crystal, space group, system, measured, functional, result
LuNiIrB, C2, -, -, "PBE, from the Fermi surface", average plasma frequency 2.19 eV
rock-salt ThC, Fm-3m, compare: elements, "formation enthalpy -29.6 kcal/mol (298.15 K, combustion calorimetry)", RPBE, V_RPBE 19.44 A^3/atom; ΔE_f (RPBE) -0.277 eV per atom
ordered MnSe0.75S0.25, Pm-3m, -, -, r2SCAN+rVV10, net magnetic moment μ 0.00 μB per atom
CeThRh2Sb2, P-4m2, -, -, r²SCAN, average volume per atom 24.5 A^3/atom
Na3AgBr4, Pm-3m, element: Ag, -, "r2SCAN+rVV10, harmonic", r2SCAN rms vibrational amplitude of Ag per Cartesian direction at 298 K 0.175 Å
Ra3Sn2Te2, R-3m, -, -, vdW-DF3-opt2, crystallographic density D_x 6.60 g/cc; signed distance to the hull of all other phases (positive above) 17 meV per atom; DOS at E_F 0.07 per eV per atom
LiPt2Cu, R-3m, -, -, PBEsol, "line resistivity at 8 nm linewidth and 300 K (square cross-section, spin-orbit effects included) 8.1 μΩ cm"
ordered NaCd0.5Zn0.5F3, R3, -, -, r²SCAN, formation enthalpy -2.70 eV per atom